Calculated properties

Q: What does PBEsol on HSE06 geometries give for As incorporated on the Si sublattice complexed with B incorporated on the Si sublattice in quartz (silicon(IV) oxide) (No. 154) (charge +1, spin 1/2, about C1 symmetry, nucleus: O with 1 B at 1.45 Å and 1 Si at 1.65 Å, 2.2 Å from the atom with the most spin) (remark: HSE06, which gave the structure, may spread the hole too far)?
A: The isotropic ¹⁷O hyperfine coupling a is -14.7 MHz, the axial ¹⁷O hyperfine coupling b (A∥ = a + 2b) is -53.5 MHz, the quadrupole coupling eQVzz/h of ¹⁷O is 7.42 MHz and the net spin on the atom (in its Voronoi cell) is 0.336 electrons.